Calculated properties

r2SCAN, from the Fermi surface run on CsRh2S2 in I4/mmm, no. 139 finished: mean plasma frequency = 3.65 eV
r2SCAN, from the Fermi surface run on Ta3AlC2 in P63/mmc, no. 194 finished: mean plasma frequency = 1.74 eV
PBEsol, from the Fermi surface run on LiCaGe2 in Pnma finished: mean plasma frequency = 2.85 eV
r2SCAN, from the Fermi surface run on Ba3Pd2Bi2S in R-3m finished: mean plasma frequency = 3.39 eV
PBE, from the Fermi surface run on Th2Pd2Se in I4/mmm, no. 139 finished: mean plasma frequency = 3.51 eV
r2SCAN, from the Fermi surface run on Zr8Ti2Sb7 in P312, no. 149 finished: mean plasma frequency = 2.03 eV
PBEsol, from the Fermi surface run on NaLaRhH6 in Pmmm, no. 47 finished: mean plasma frequency = 3.29 eV
r2SCAN, from the Fermi surface run on Ca2La3Ge3 in P63/mcm, no. 193 finished: mean plasma frequency = 1.23 eV